Simulation summary

Crystal & System & Functional & Remark & Base-10 logarithm of the unimolecular rate constant from the adsorbed state in s⁻¹ at 250 °C \\
\hline
methylated amorphous SiO2 with 2.8 Si-CH3/nm² and 1.4 OH/nm² (model of SiOCH) & reaction OctPO3H2 → C8H18O3P* + H* (by O-H scission, opening one of the surface's Si-O bonds; OctPO3H2 = octylphosphonic acid), 2.90 nm² cell, gas at 10 Pa & transition-state theory on rev-vdW-DF2//r2SCAN+rVV10 & this method missed its lab check on sticking probabilities; one patch of a glass that a learned potential made; the slab may have a lower form; with estimated vibrations & -2.0 \\
a-Si3N4 (F: 4.3 nm⁻², NH: 4.3 nm⁻²) & reaction F* + Hf(NMe2)4 → NMe2* + HfF(NMe2)3 (Hf(NMe2)4 = tetrakis(dimethylamido)hafnium), 1.16 nm² cell, gas at 10 Pa & transition-state theory on ωB97M-V//r2SCAN+rVV10 & r2SCAN+rVV10 missed its lab check on sticking probabilities; its edge-sharing tetrahedra may be unusually reactive; one patch of a glass that a learned potential made; the slab has a lower form; with estimated vibrations & 3.9 \\
bare Ru(0001) & reaction [C2H3N3]* + Ru(tmm)(CO)3 → [C2H3N3]Ru(tmm)(CO)2* + CO (Ru(tmm)(CO)3 = tricarbonyl(trimethylenemethane)ruthenium) at a full inhibitor layer of 1,2,4-triazole (bound by triazole → C2H3N3*; 3.8 per nm²), less one molecule per cell,, 1.57 nm² cell, gas at 10 Pa & transition-state theory on optB88-vdW//r2SCAN+rVV10 & not checked against measurements; from a constrained structure, not a true saddle; the rate leaves out the wait in a deeper state, so may be far too fast; the top may be a constrained point on the way into the layer; with estimated vibrations & 8.7 \\
clean (111) surface of copper & reaction HfCp(NMe2)3 → Hf(C5H5)(NMe2)2* + NMe2* (HfCp(NMe2)3 = (cyclopentadienyl)tris(dimethylamido)hafnium) at a full inhibitor layer of pyridine (bound by pyridine → C5H4N* + ½ H2; 4.7 per nm²), 1.48 nm² cell, gas at 10 Pa & transition-state theory on optB88-vdW//r2SCAN+rVV10 & not checked against measurements; a surface atom is drawn up, over an unknown barrier; from a constrained structure, not a true saddle; with estimated vibrations & -22.1 \\